Formula	Symmetry	Theory	Asymptotic Curie temperature [K]
Ba2MoO6Ta	Fm-3m, #225	DFT (r2SCAN)	-648
Cl2MnN2	C2/m, #12	r²SCAN+rVV10	-20